Computed values

Task: estimate the transition-state theory on rev-vdW-DF2//r2SCAN+rVV10 result for the reaction [C2H3O2]* + Mo(CO)6 → [C2H3O2]Mo(CO)5* + CO at a full inhibitor layer of acetic acid (bound by AcOH + OH* → C2H3O2* + H2O; 3.4 per nm²) on OH-terminated amorphous SiO$_{2}$ (4.1 OH nm⁻²) (1.45 nm² cell, gas at 10 Pa) (remark: not checked against measurements; one patch of a glass that a learned potential made; the slab has a lower form; with estimated vibrations).
Answer: Arrhenius activation energy of desorption of the gaseous product (250 °C) 0.09 eV and log10 of the rate constant of desorption of the gaseous product in s⁻¹ (250 °C) 12.6

Task: estimate the transition-state theory on rev-vdW-DF2//r2SCAN+rVV10 result for the reaction C6H5S* + H* → PhSH at a full inhibitor layer of benzenethiol (bound by PhSH + NH2* → C6H5S* + NH3; 3.4 per nm²) on amorphous Si$_{3}$N$_{4}$ surface with 4.3 NH$_{2}$ nm⁻² and 4.3 NH nm⁻² (1.16 nm² cell) (remark: r2SCAN+rVV10 missed its lab check on layers' densities and losses; its edge-sharing tetrahedra may be unusually reactive; one patch of a glass that a learned potential made; the slab has a lower form; with estimated vibrations).
Answer: Arrhenius activation energy of desorption of the gaseous product (250 °C) 0.68 eV and log10 of the rate constant of desorption of the gaseous product in s⁻¹ (250 °C) 10.3

Q: What does transition-state theory on HSE06-D3(BJ)//r2SCAN+rVV10 give for the reaction [C4H4N]* + HfCl4 → Cl* + [C4H4N]HfCl3 at a full inhibitor layer of pyrrole (bound by pyrrole + OH* → C4H4N* + H2O; 3.3 per nm²), less one molecule per cell, on amorphous HfO2 with 6.7 OH per nm² (1.19 nm² cell, gas at 10 Pa) (remark: not checked against measurements; in the adsorbed product the ligand only bridges to the surface; one patch of a glass that a learned potential made; the separated products may be too high; with estimated vibrations)?
A: The Arrhenius activation energy of desorption of the gaseous product (250 °C) is 1.04 eV and the log10 of the rate constant of desorption of the gaseous product in s⁻¹ (250 °C) is 8.5.

Q: What does transition-state theory on ωB97M-V//r2SCAN+rVV10 give for the reaction [C2H3O2]* + Ru(tmm)(CO)3 → [C2H3O2]Ru(tmm)(CO)2* + CO (Ru(tmm)(CO)3 = tricarbonyl(trimethylenemethane)ruthenium) at a full inhibitor layer of acetic acid (bound by AcOH + OH* → C2H3O2* + H2O; 5.4 per nm²), less one molecule per cell, on OH-terminated amorphous Al$_{2}$O$_{3}$ (7.2 OH nm⁻²) (1.11 nm² cell, gas at 10 Pa) (remark: not checked against measurements; one patch of a glass that a learned potential made; the reference layer relaxed to a lower form; the slab has a lower form; with estimated vibrations)?
A: The Arrhenius activation energy of desorption of the gaseous product (250 °C) is 0.26 eV and the log10 of the rate constant of desorption of the gaseous product in s⁻¹ (250 °C) is 12.6.

Task: estimate the transition-state theory on r2SCAN+rVV10 result for the reaction O-H* + AlMe3 → O-AlMe2* + CH4 (AlMe3 = trimethylaluminium) on Cu$_{2}$O(100) with bridging OH at an areal density of 5.6/nm², standing in for copper's native oxide (1.43 nm² cell, gas at 10 Pa) (remark: not checked against measurements).
Answer: Arrhenius activation energy of desorption of the gaseous product (250 °C) 0.19 eV, log10 of the prefactor of desorption of the gaseous product in s⁻¹ (250 °C) 12.9 and log10 of the rate constant of desorption of the gaseous product in s⁻¹ (250 °C) 11.1

Q: What does transition-state theory on rev-vdW-DF2//r2SCAN+rVV10 give for the reaction O-H* + HfCl4 → O-HfCl3* + HCl on OH-terminated amorphous TiO$_{2}$ (4.1 OH nm⁻²) (1.46 nm² cell, gas at 10 Pa) (remark: not checked against measurements; one patch of a glass that a learned potential made; with estimated vibrations)?
A: The Arrhenius activation energy of desorption of the gaseous product (250 °C) is 0.40 eV and the log10 of the rate constant of desorption of the gaseous product in s⁻¹ (250 °C) is 11.9.